First-principles data

Compound	Space group	System	Theory	Electron affinity χ [eV]
Ba3ZnN2O	No. 123	(110) facet, film thickness 5.7 Å	hybrid DFT (HSE06)	1.23